First-principles data

crystal; space group; case; functional; remark; result; lab value
TaWCN; Pmm2, #25; +2% biaxial strain in the (001) plane, other dimensions held; optB88-vdW; -; calculated band gap 0.00 eV; -
CSi7; Amm2, #38; -1.2% biaxial strain in the (100) plane; DFT (LDA); -; "density of states within about 0.2 eV of the Fermi level 0.090 states/eV per atom; energy relative to the unstrained cell 3.686 meV/atom; mean in-plane stress, positive in tension -2.884 GPa"; -
Sn3C2Ge; P3m1, #156; -3.6% biaxial strain in the (0001) plane, other dimensions held; revPBE+D3(BJ); doubtful; energy relative to the unstrained cell 32.20 meV/atom; -
MgSnO3 (magnesium metastannate); Pnma, #62; -; DFT-r2SCAN; -; "density 5.774 g/cm³; mean distance to the nearest neighbour 2.034 Å; lattice constant a 5.397 Å; lattice constant b 7.737 Å; lattice constant c 5.263 Å; mean distance from the Mg site to its 8 nearest neighbours 2.385 Å"; -
HfWO4; Pmn21; +1.2% biaxial strain in the (001) plane; DFT-PBE; -; "lattice constant a 3.072 Å; lattice constant b 9.936 Å; lattice constant c 4.833 Å; density 9.599 g/cm³; mean distance to the nearest neighbour 2.026 Å; shortest distance from Hf to its first shell of neighbours 2.059 Å"; -
MnCoPI; P3m1, #156; -; PET-OMat-S (machine-learned potential); without LO-TO splitting; top optical phonon 330 cm-1; -
Sr2TiMnO6; P4/mmm, #123; -1% uniaxial strain along [100]; DFT (LDA); not the ground state; "largest spin moment on one atom 2.490 μB; energy relative to the unstrained cell 1.193 meV/atom; uniaxial stress, positive in tension -3.288 GPa"; -
La2FeCu6Cd3; P2/m, #10; -; DFT-PBE; -; net moment 0.20 μB/atom; -
BaSrZr2O6; Amm2, #38; -1% biaxial strain in the (001) plane; MACE-MPA-0 (machine-learned potential); -; "energy relative to the unstrained cell 2.721 meV/atom; mean in-plane stress, positive in tension -2.926 GPa"; -
h-tungsten trioxide; P6/mmm, #191; -; DFT-PBEsol; -; bulk modulus 186 GPa; WO3 (P21/c): bulk modulus 27 GPa
Pb2ZrTiO6 (PZT 50/50); P4/mmm, #123; -; DFT-PBE; doubtful; mean electron mass 0.80 m_e; -
GaAlAsSb; R3m, #160; +1.6% biaxial strain in the (0001) plane; DFT-PBE; -; lowest optical phonon at the zone centre (negative if imaginary) 56.28 cm⁻¹; -
SnGeSi4; C222, #21; -; DFT-PBEsol; -; calculated band gap 0.28 eV; -
K2VO3; Cmcm, #63; -; PBE+U; -; volume 16.3 Å³/atom; -
ScHf2Nb; Pmm2, #25; -; DFT-r2SCAN; -; volume 21.5 Å³/atom; -
MgLa2TiO6; P21/c, #14; +3% uniaxial strain along [100]; MACE-MPA-0+D3(BJ) (machine-learned potential); -; "energy relative to the unstrained cell 7.594 meV/atom; uniaxial stress, positive in tension 6.762 GPa"; -